Simulation summary

atomic F adsorbed on Ir(211) precovered with 5.5 F per nm², 1.09 nm² cell by rev-vdW-DF2 → nearest surface Ir distance from adsorbate F 1.89 angstrom